crystal & symmetry & theory & calculated bandgap [eV] & experimental value \\
\hline
Cu$_{5}$Sn & No. 5 & HSE & 0.0 & Cu5Sn (phase not stated): band gap 0 eV (metallic, no gap) \\
SrZnAsF & No. 129 & DFT-LDA & 0.6 & - \\